Simulation summary

(101)-oriented Hf3Ge7TcSiF32 surface (Pm) by r2SCAN+rVV10 (remark: may be polar) → surface energy σ 0.26 J m⁻²
ThFe2B2 (thorium iron boride) (Fddd), (100) slab, NSP calculation by r2SCAN → surface energy σ 2.31 J m⁻²
Ru7Nb9O32 (ruthenium niobium oxide) (Fmm2), (110) slab by r2SCAN → surface energy σ 1.32 J m⁻²
Hf3O (hafnium oxide) (R-3c), (11-26) slab by r2SCAN → surface energy σ 2.24 J m⁻²
Ga3O3(PO4) (R3m), (11-23) slab by r2SCAN (remark: may be polar) → surface energy σ 1.41 J m⁻²
Li2PtSn (F-43m), (221) surface by r2SCAN+rVV10 → surface energy σ 1.05 J m⁻²
(110)-oriented ordered Hf0.5Ti0.5O2 surface (P2/c) by r2SCAN (remark: perhaps lowered by a distortion) → surface energy σ 1.42 J m⁻²
YHf2ZrN4 (R-3m), (01-18) surface by PBEsol → surface energy σ 1.56 J m⁻²
Pd-Ag-Zn-Al compound Pd3Ag3Zn2Al4 (P-3m1), (0001) slab by r2SCAN → surface energy σ 1.25 J m⁻²
La3P2N (Pnma), (001) surface by r2SCAN → surface energy σ 0.88 J m⁻²
Sr3Al2N4 (strontium aluminum nitride) (Pnna), (001) slab by r2SCAN+rVV10 → surface energy σ 1.11 J m⁻²
(110)-oriented MnWSb7(BF4)7F36 surface (Cmm2) by r2SCAN+rVV10 → surface energy σ 0.12 J m⁻²